First-principles data

thorium zirconium oxide (ThZr₂O₆) (space group C2/m) by r²SCAN => largest normal-mode wavenumber at the simulation cell's Brillouin-zone center 718.8 1/cm
PdPtNiTe6 (space group P312) by SevenNet-0 (machine-learned potential) => largest normal-mode wavenumber at the simulation cell's Brillouin-zone center 169.7 1/cm, enthalpy of mixing ΔH_mix from the P3̄1m end members Pd₂NiTe₆ and Pt₂NiTe₆ 4.304 meV per atom
Al3GaAs3Sb (space group Cm) by MACE-MPA-0 (machine-learned potential) => largest normal-mode wavenumber at the simulation cell's Brillouin-zone center 333.5 1/cm, enthalpy of mixing ΔH_mix from the Pm end members Ga₄As₃Sb and Al₄As₃Sb -2.158 meV per atom
Ag3AuAl2 (space group Amm2) by EAM (force field) => largest normal-mode wavenumber at the simulation cell's Brillouin-zone center 233.4 1/cm, enthalpy of mixing ΔH_mix from the I4/mmm end members Au₂Al and Ag₂Al -0.958 meV per atom
LiAgUF8 (space group I-4m2) by GGA-PBEsol => largest normal-mode wavenumber at the simulation cell's Brillouin-zone center 535.3 1/cm
Ag4AuSnBiSb (space group I212121) by PET-MAD-S 1.6 (machine-learned potential) => largest normal-mode wavenumber at the simulation cell's Brillouin-zone center 124.5 1/cm
nickel platinum titanium silicide (Ni₃PtTiSi₃) (space group Cmm2) by PET-OMat-S (machine-learned potential) => largest normal-mode wavenumber at the simulation cell's Brillouin-zone center 358.5 1/cm
In3GaAs2Sb2 (space group Fmm2) by GGA-PBEsol => largest normal-mode wavenumber at the simulation cell's Brillouin-zone center 221.8 1/cm, enthalpy of mixing ΔH_mix from the P4̄m2 end members Ga₂AsSb and In₂AsSb 5.864 meV per atom
Ba₄Ag₈SnBiAs₆ (space group I4̄2m) by PET-MAD-S 1.6 (machine-learned potential) => largest normal-mode wavenumber at the simulation cell's Brillouin-zone center 185.0 1/cm, enthalpy of mixing ΔH_mix from the P4̄m2 end members Ba₂Ag₄BiAs₃ and Ba₂Ag₄SnAs₃ -1.042 meV per atom
Mg-In-Ga compound Mg₅InGa₂ (space group C222) by MACE-MPA-0 (machine-learned potential) => largest normal-mode wavenumber at the simulation cell's Brillouin-zone center 237.0 1/cm, enthalpy of mixing ΔH_mix from the I4/mmm end members In₃Ga and Mg₃Ga -18.25 meV per atom
Rb₂SnBr₂Cl₄ (space group I4/mmm) by GGA-PBEsol => largest normal-mode wavenumber at the simulation cell's Brillouin-zone center 292.2 1/cm, enthalpy of mixing ΔH_mix from the Fm3̄m end members Rb₂SnBr₆ and Rb₂SnCl₆ 3.785 meV per atom
BaPbO2 (space group Pmc21) by SevenNet-l3i5+D3(BJ) (machine-learned potential) => largest normal-mode wavenumber at the simulation cell's Brillouin-zone center 448.4 1/cm
CsKNH5 (space group Cm) by r²SCAN => largest normal-mode wavenumber at the simulation cell's Brillouin-zone center 3292 1/cm
MnCrAl2B2 (space group C2/m) by PET-OMat-S (machine-learned potential) => largest normal-mode wavenumber at the simulation cell's Brillouin-zone center 922.3 1/cm, enthalpy of mixing ΔH_mix from the Cmmm end members MnAlB and CrAlB -6.376 meV per atom
cobalt iridium germanide (CoIr₇Ge₈) (space group R3) by SevenNet-0 (machine-learned potential) => largest normal-mode wavenumber at the simulation cell's Brillouin-zone center 295.8 1/cm, enthalpy of mixing ΔH_mix from the P213 end members CoGe and IrGe -23.78 meV per atom
strontium titanium tin oxide (Sr₂TiSnO₆) (space group Fm3̄m) by r²SCAN => largest normal-mode wavenumber at the simulation cell's Brillouin-zone center 837.3 1/cm
PbGe₃STe₂Se (space group Cm) by GGA-PBEsol => largest normal-mode wavenumber at the simulation cell's Brillouin-zone center 191.2 1/cm
Fr2Sb2As (space group Fmmm) by PET-MAD-S 1.6 (machine-learned potential) => largest normal-mode wavenumber at the simulation cell's Brillouin-zone center 230.8 1/cm, enthalpy of mixing ΔH_mix from the Fmmm end members Fr₂Sb₃ and Fr₂As₃ 14.62 meV per atom
NaAg₃ZrSeS₃ (space group R3m) by Hartree-Fock => largest normal-mode wavenumber at the simulation cell's Brillouin-zone center 373.5 1/cm, enthalpy of mixing ΔH_mix from the P4̄3m end members NaAg₃ZrSe₄ and NaAg₃ZrS₄ -0.645 meV per atom
MgGe₂O₅ (space group Pbam) by rigid-ion Morse (force field) => largest normal-mode wavenumber at the simulation cell's Brillouin-zone center 963.1 1/cm
Ag-Sn compound Ag₈Sn (space group I4/mmm) by GGA-PBEsol => largest normal-mode wavenumber at the simulation cell's Brillouin-zone center 149.5 1/cm
Y₈Bi₂Te₃S₃ (space group C2/m) by SevenNet-0 (machine-learned potential) => largest normal-mode wavenumber at the simulation cell's Brillouin-zone center 272.9 1/cm, enthalpy of mixing ΔH_mix from the Cmmm end members Y₄BiTe₃ and Y₄BiS₃ 52.80 meV per atom
titanium copper silver sulfide (Ti₃CuAg₂S₈) (space group R3̄m) by r²SCAN => largest normal-mode wavenumber at the simulation cell's Brillouin-zone center 379.6 1/cm, enthalpy of mixing ΔH_mix from the R3̄m end members Ti₃Cu₃S₈ and Ti₃Ag₃S₈ 14.02 meV per atom
rubidium sodium copper arsenide (RbNaCuAs) (space group Ama2) by PET-OMat-S (machine-learned potential) => largest normal-mode wavenumber at the simulation cell's Brillouin-zone center 270.1 1/cm
cobalt gallium tin germanide (Co₃Ga₂SnGe) (space group C2/c) by PET-OMat-S (machine-learned potential) => largest normal-mode wavenumber at the simulation cell's Brillouin-zone center 283.9 1/cm, enthalpy of mixing ΔH_mix from the Immm end members Co₃Ga₂Ge₂ and Co₃Ga₂Sn₂ 14.90 meV per atom
potassium indium gallium telluride (K₂InGaTe₄) (space group I4̄) by LDA (remark: doubtful: it relaxed to a cell whose proportions differ from the given one's by over 8%) => largest normal-mode wavenumber at the simulation cell's Brillouin-zone center 220.0 1/cm
Fe-Co-Ni-Pt compound Fe₆Co₃Ni₃Pt₂ (space group Amm2) by SevenNet-0 (machine-learned potential) (remark: doubtful: it relaxed to a cell whose proportions differ from the given one's by over 8%) => largest normal-mode wavenumber at the simulation cell's Brillouin-zone center 249.9 1/cm
Ba-La-Co-Cu compound Ba₃La₆CoCu₂ (space group P3̄1m) by PET-OMat-S (machine-learned potential) => largest normal-mode wavenumber at the simulation cell's Brillouin-zone center 139.0 1/cm
Au-Ag-In-Sn compound Au₂Ag₄InSn₃ (space group Amm2) by PET-OMat-S (machine-learned potential) => largest normal-mode wavenumber at the simulation cell's Brillouin-zone center 134.8 1/cm
tin lead fluoride (SnPb₃F₁₂) (space group P4/mmm) by PET-MAD-S 1.6 (machine-learned potential) => largest normal-mode wavenumber at the simulation cell's Brillouin-zone center 577.5 1/cm, enthalpy of mixing ΔH_mix from the Fm3̄m end members SnF₃ and PbF₃ -122.3 meV per atom
SrCa3Au6Ag2 (space group F222) by PET-OMat-S (machine-learned potential) => largest normal-mode wavenumber at the simulation cell's Brillouin-zone center 185.8 1/cm
ordered K₀.₅Na₂.₅P (space group P6̄m2) by SevenNet-0 (machine-learned potential) => largest normal-mode wavenumber at the simulation cell's Brillouin-zone center 243.8 1/cm